- triclinic ordered Ba0.5Ca0.5O2 (110) surface [P-1], slab: large: the study of adsorption in HSE06+D4 (starting from r²SCAN's structures) E_ads(F) from HSE06+D4 0.295 eV
- Ba4Hf3O10 [I4/mmm], (001) surface: the study of adsorption in HSE06+D4 (starting from r²SCAN's structures) E_ads(F) from HSE06+D4 0.916 eV
- Ba2ZnO3 [C2/c], (10-1) surface: the study of adsorption in HSE06+D4 (starting from r²SCAN's structures) E_ads(F) from HSE06+D4 0.338 eV
- orthorhombic barium lanthanum indate (100) surface [Pca21]: the study of adsorption in HSE06+D4 (starting from r²SCAN's structures) E_ads(F) from HSE06+D4 0.368 eV